Calculated properties

| Crystal | Symmetry | Case | Functional | Cell volume per atom [Å³/atom] |
|---|---|---|---|---|
| monoclinic Si₆CSn₂Ge₃ | C2, #5 | ε_biax = -0.8% in the (001) plane | r2SCAN | 20.4 |
| AgCuIn4 | P4/mmm | - | r2SCAN+SOC | 22.3 |